{"formula": "PF3 adsorbed on Mo(110) with an I precoverage of 3.4 nm⁻²", "case": "1.75 nm² cell", "xc": "rev-vdW-DF2", "remark": "this method missed its lab check on clean surfaces; the clean surface's cell may differ in width", "change in adsorption energy from the clean surface (positive if weaker) [eV]": -0.08}
{"formula": "SiH3SiH2 adsorbed on Ru(0001) precovered with 2.5 acac per nm²", "case": "1.59 nm² cell, acac: acetylacetonate", "xc": "optB88-vdW//rev-vdW-DF2", "remark": "the same calculation in rev-vdW-DF2 missed its lab check on clean surfaces; an adsorbate has partly split; an adsorbed state may be short-lived; the clean surface's cell may differ in width", "change in adsorption energy from the clean surface (positive if weaker) [eV]": 0.77}